Computed values

We ran ωB97X-D3(BJ) on the gas-phase adduct of PtH2F4 with H2 preceding protonolysis to PtH3F3 and HF (calculated as a singlet) and found that its Pt-F distance (bond that the reaction breaks) is 2.09 Å, its Pt-F Mayer bond order (bond that the reaction breaks) is 0.39, its H-H distance (bond that the reaction breaks) is 0.76 Å, its H-H Mayer bond order (bond that the reaction breaks) is 0.98, its Pt-H distance (bond that the reaction forms) is 3.42 Å and its Pt-H Mayer bond order (bond that the reaction forms) is 0.00.